We ran r²SCAN on hexagonal MoReS4 (P-6m2) (remark: doubtful: it includes the strain energy of another functional's geometry) and found that its formation energy is -0.67 eV/atom.

When Hg4ZnTe5 (I-4m2) is calculated with GGA-PBE, the formation energy is -0.20 eV/atom.